Computed values

Compound; Space group; System; Theory; DOS within ~0.4 eV of EF [states/eV per atom]
monoclinic SnAg2; C2/m, No. 12; Si-for-Sn substitution, sublattice concentration 1/12; r2SCAN; 0.314
Sc4InC2S; P-6m2; neutral S-on-In antisite, 32-atom cell; PBEsol; 0.312
Ti4CuGaN2; P-6m2; -; HSE06; 0.356
tetragonal Pt2Sc2Ba; I4/mmm, No. 139; neutral Sc-on-Pt antisite, supercell size: 25 atoms; optB86b-vdW; 0.957